First-principles data

[r2SCAN+rVV10] otherwise H-terminated Si(110), band of the antisymmetric stretch of H bonded to two Si (one mode per cell) at the reacting site after the step SiH2CH3* → SiH* + CH4(g) (at two bonded surface atoms (Si-SiH2CH3 and Si-H)), cell area 1.3 nm² (remark: not checked against measurements; this method's intensities are noisy on Si and Ge, and weak ones by twofold or more; the product may have lower forms): out-of-plane IR intensity per cell = 57 km/mol
[DFT-PBEsol] amorphous SiO₂ surface carrying 4.1 × 10¹⁴ OH/cm², band of the bend of OH bonded to Si (mixed with the motion of the slab's own bonds; Si-O stretch of OH bonded to Si; the 2nd highest in wavenumber of 3 such; one mode per cell) at the reacting site after the step O-H* + SiMe3Cl → O-SiMe3* + HCl, cell area 1.5 nm² (remark: not checked against measurements; one small patch, and a learned potential made the glass; the product may have lower forms): out-of-plane IR intensity per cell = 2.8 km/mol
[r2SCAN+rVV10] β-Si₃N₄(0001) surface terminated with 6.0 NH₂ and 6.0 NH per nm², band of the antisymmetric C-H stretch of CH3 bonded to Si (4 modes per cell) at the reacting site after the step N-H* + SiMe2(NMe2)2 → N-SiMe2(NMe2)* + HNMe2, cell area 1.5 nm² (remark: not checked against measurements; the product may have lower forms): out-of-plane IR intensity per cell = 19 km/mol
[DFT-PBEsol] (101̄0) face of AlN whose topmost Al atoms each carry one NH₂ and whose topmost N atoms each carry one H, band of the Al-N stretch of NH2 bonded to Al (mixed with the motion of the slab's own bonds; 2 modes per cell) at the reacting site before the step N-H* + HfCl4 → N-HfCl3* + HCl, cell area 0.9 nm² (remark: not checked against measurements): out-of-plane IR intensity per cell = 0.2 km/mol
[r2SCAN+rVV10] HfO₂(001) (monoclinic, hydroxylated, 7.6 bridging OH/nm²), band of the bend of OH bonded to two Hf (the highest in wavenumber of 3 such; one mode per cell) at the reacting site after the step O-H* + SiMe3(NMe2) → O-SiMe3* + HNMe2, cell area 1.1 nm² (remark: not checked against measurements; the product may have lower forms): out-of-plane IR intensity per cell = 0.2 km/mol
[rev-vdW-DF2] otherwise H-terminated Ge(110), band of the antisymmetric deformation of SiH3 bonded to Si (2 modes per cell) at the reacting site after the step Si2H6(g) → Si2H5* + H* (at two bonded surface atoms (bare Ge and bare Ge)), cell area 1.4 nm² (remark: not checked against measurements; the product may have lower forms): out-of-plane IR intensity per cell = 48 km/mol
[rev-vdW-DF2] bare ruthenium (0001) substrate, band of the C-H stretch of CH3 bonded to N (the highest in wavenumber of 5 such; one mode per cell) at the reacting site after the step Hf(NMe2)4 → Hf(NMe2)3* + NMe2*, cell area 1.0 nm² (remark: not checked against measurements; the product may have lower forms): out-of-plane IR intensity per cell = 1.3 km/mol